Relaxed structures from a DFT study of Bi on Al's site in LaAlO3 (R-3c)

They can include metastable forms and reference structures, such as a clean host or a free molecule. Learned potentials proposed many of the starting structures, and made any amorphous part.

A periodic cell (Al31BiLa32O96), relaxed in r2SCAN:
160
Lattice="0 0 -13.1111 0 -12.3986 4.3704 -10.7375 6.1993 4.3704" pbc="T T T"
Al -2.68 -1.545 -10.923
O -0.173 -4.679 -9.801
La -2.663 -4.647 -9.83
O -1.285 -2.221 -9.839
La -5.362 0.024 -9.819
O -2.826 0 -9.839
La -0.088 -0.033 -9.843
Al -2.675 -7.749 -8.731
Al -0.015 -3.116 -8.74
Al -2.723 1.535 -8.719
Al -8.06 1.558 -8.731
O -4.107 -4.042 -7.692
O -4.208 0.937 -7.692
O -9.476 5.217 -7.737
O -1.451 -8.695 -7.647
O -4.11 -8.34 -7.63
La -5.365 -6.21 -7.64
O -2.474 -6.211 -7.636
O -1.425 -3.756 -7.636
O -5.208 -1.577 -7.608
La -2.721 -1.588 -7.633
La -8.048 -1.541 -7.64
O -6.83 0.611 -7.63
O -9.492 0.963 -7.637
O -7.852 3.092 -7.648
O -1.665 0.552 -7.518
Al -5.363 -9.291 -6.553
Al -0.03 -9.27 -6.585
Al -2.689 -4.663 -6.561
Al -10.725 0.003 -6.561
Al -5.38 0.001 -6.553
Al -8.065 4.609 -6.585
Al -8.054 -4.65 -6.529
Al -0.113 -0.034 -6.519
O -3.939 -9.932 -5.471
La -8.052 -7.738 -5.461
La -2.702 -7.746 -5.475
O -0.198 -7.705 -5.49
O -3.957 -5.592 -5.51
O -6.646 -5.31 -5.467
La -10.729 -3.107 -5.462
O -8.186 -3.101 -5.467
La -5.38 -3.104 -5.462
O -2.887 -3.107 -5.469
La -0.01 -3.121 -5.459
O -9.286 -0.63 -5.511
O -3.931 -0.618 -5.465
La -8.049 1.533 -5.475
O -5.536 1.555 -5.471
O -9.335 3.681 -5.49
O -1.255 -10.215 -5.409
O -5.532 -7.762 -5.444
O -1.282 -5.261 -5.431
O -1.24 -0.98 -5.407
O -6.62 -0.91 -5.443
La -2.711 1.544 -5.449
Al -5.363 -6.197 -4.378
Al -0.008 -6.179 -4.369
Al -2.69 -1.559 -4.361
Al -8.059 -1.546 -4.378
Al -5.338 3.074 -4.349
O -5.151 -4.614 -3.367
O -9.537 -2.153 -3.368
La -5.366 -9.294 -3.278
O -2.561 -9.299 -3.268
La -0.111 -9.207 -3.27
O -4.088 -7.096 -3.287
O -1.417 -6.857 -3.277
O -6.77 -6.83 -3.262
O -10.585 -4.672 -3.262
La -2.678 -4.658 -3.286
La -8.054 -4.65 -3.28
O -1.458 -2.502 -3.266
O -6.808 -2.447 -3.262
O -4.122 -2.146 -3.277
La -10.735 0.011 -3.286
O -7.919 0.009 -3.287
La -5.376 0 -3.278
O -2.485 -0.021 -3.26
La -0.012 0.001 -3.27
O -4.078 2.087 -3.321
O -9.462 2.201 -3.276
O -6.775 2.433 -3.268
La -8.079 4.508 -3.27
O -10.621 4.615 -3.273
Al -2.692 -7.748 -2.182
Al -5.33 -3.089 -2.214
Al -0.01 -3.09 -2.19
Al -8.052 1.543 -2.182
Al -2.681 1.54 -2.182
O -8.365 -6.288 -1.228
O -6.48 -4.101 -1.228
O -9.316 -3.561 -1.229
O -3.957 -8.646 -1.098
O -1.267 -8.404 -1.1
La -5.298 -6.259 -1.102
O -2.804 -6.201 -1.098
La -0.014 -6.181 -1.089
O -1.231 -4.009 -1.06
O -3.89 -3.726 -1.12
La -8.038 -1.459 -1.102
La -2.674 -1.538 -1.105
O -0.181 -1.527 -1.14
O -3.949 0.628 -1.1
O -9.335 0.673 -1.097
O -6.641 0.896 -1.099
O -8.196 3.105 -1.1
La -5.352 3.08 -1.078
O -0.213 -10.889 -1.018
O -6.634 -8.378 -1.039
O -5.535 -1.556 -1.039
Al -0.002 -9.308 -0.01
Al -2.664 -4.654 0.001
Al -5.363 0.04 0.021
Al -0.002 -0.007 -0.007
Bi -8.054 -4.65 0.183
O -6.559 -6.023 1.009
O -9.992 -5.258 1.007
O -7.612 -2.668 1.009
O -5.139 1.624 1.049
O -9.502 4.026 1.048
O -1.401 -9.921 1.132
La -2.635 -7.761 1.107
O -1.405 -5.555 1.105
O -4.057 -5.306 1.097
La -5.234 -3.051 1.1
O -2.546 -3.095 1.094
La -0.012 -3.102 1.084
O -9.484 -0.86 1.098
O -4.09 -0.883 1.103
O -1.419 -0.662 1.083
La -2.682 1.544 1.093
O -10.595 1.561 1.105
La -8.069 1.599 1.107
O -6.816 3.747 1.132
O -5.016 -7.917 1.223
O -6.744 -0.385 1.222
Al -5.284 -6.279 2.222
Al -8.028 -1.436 2.222
O -9.268 -6.799 3.205
O -5.585 -4.627 3.206
O -9.308 -2.523 3.206
O -1.272 -11.477 3.297
O -2.869 -9.295 3.276
O -1.236 -7.146 3.272
O -3.901 -6.783 3.333
O -3.961 -2.451 3.27
O -8.283 0.014 3.333
O -6.623 2.163 3.276
O -9.301 2.503 3.271
O -6.57 -7.138 3.353
La -8.054 -4.65 3.44
O -6.64 -2.121 3.352
Al -8.046 -7.746 4.36
Al -5.376 -3.095 4.361
O -10.554 -1.535 5.419
O -7.926 -6.187 5.455
O -9.449 -3.992 5.455
O -6.787 -3.77 5.455
O -9.329 -5.538 7.645
